{"compound": "Ag", "space_group": "Fm-3m, No. 225", "system": "N diffusing interstitially, at the highest saddle for diffusion in three dimensions, N next to 4 Ag", "method": "r²SCAN", "nearest N–Ag separation [Å]": 2.06, "d(N–nearest ideal Ag site) [Å]": 1.69, "N jump distance [Å]": 1.77}